DFT results

Within hybrid DFT (HSE06), USb [Fm-3m] is found to have a computed bandgap energy of 0.00 eV. In experiments on USb (Fm-3m), the band gap is 0 eV (NaCl type, metallic, no gap). Ir at the Nb position (Ir_{Nb}) in a sheet of PdNb2Te6 (sublattice concentration 1/6) was studied in DFT (PBEsol), where its substitution energy equals 1.82 eV.